Compound	Space group	Method	Mean electron mass [m_e]
kalsilite KAlSiO4	P31c	r2SCAN	0.50